DFT results

When Ga2PtNi3Sc2 (space group P3m1, #156) is calculated with r2SCAN, the average Bader volume of Sc is 10.5 Å^3, the average Bader volume of Ni is 15.2 Å^3, the average Bader volume of Pt is 23.3 Å^3 and the average Bader volume of Ga is 15.0 Å^3.

When CuMgSi2P4 (space group I-4, #82) is calculated with r2SCAN, the average Bader volume of Mg is 6.5 Å^3, the average Bader volume of Cu is 14.6 Å^3, the average Bader volume of Si is 9.1 Å^3 and the average Bader volume of P is 28.8 Å^3.

When SnCuPdSc (space group F-43m, #216) is calculated with r2SCAN, the average Bader volume of Sc is 10.8 Å^3, the average Bader volume of Pd is 20.5 Å^3, the average Bader volume of Cu is 15.6 Å^3 and the average Bader volume of Sn is 20.7 Å^3.

We ran r2SCAN on Zr3Ni2Si3 (space group Cmcm) and found that its average Bader volume of Zr is 14.5 Å^3, its average Bader volume of Ni is 14.2 Å^3 and its average Bader volume of Si is 17.5 Å^3.